DFT results

When CH₃CH₂I(a) → CH₃CHI(a) + H(a) on the Mo(110) surface with a preadsorbed iodine density of 5.3 atoms/nm² (A = 1.12 nm²) is calculated with rev-vdW-DF2 (remark: this method missed its lab check on clean surfaces' barriers; the barrier may be too high, as the path starts above the reactants' lowest state; the layer rearranges into a higher form than its reference, and a lower one may exist; the clean surface's value is doubtful), the energy of the transition state less that on the clean surface, both relative to the gas is 1.47 eV.

When the reaction Ir(C2H4)2(acac)* → Ir(C2H4)(acac)* + C2H4* on Ir(111) precovered with 5.6 NH per nm² (1.61 nm² cell, acac: acetylacetonate) is calculated with r2SCAN+rVV10//rev-vdW-DF2 (remark: the same calculation in rev-vdW-DF2 missed its lab check on clean surfaces' barriers; the layer has a lower arrangement that the search missed; the layer rearranges into a higher form than its reference, and a lower one may exist; the search may have missed a lower arrangement of the layer; the clean surface's value is doubtful; it binds differently on the clean surface), the energy of the transition state less that on the clean surface, both relative to the gas is 1.80 eV.

When the reaction Rh(acac)(cod)* + O* → Rh(CH3C(O)CHC(CH2)O)(cod)* + OH* on Rh(211) precovered with 7.9 O per nm² (1.78 nm² cell, acac: acetylacetonate, cod: 1,5-cyclooctadiene) is calculated with r2SCAN+rVV10//rev-vdW-DF2 (remark: the same calculation in rev-vdW-DF2 missed its lab check on clean surfaces' barriers; the barrier may be too high, as the path starts above the reactants' lowest state; the layer rearranges into a higher form than its reference, and a lower one may exist; the clean surface was searched harder than the layer; the slab's lower magnetic state isn't used; it binds differently on the clean surface; the clean surface's cell may differ in width), the energy of the transition state less that on the clean surface, both relative to the gas is 3.56 eV.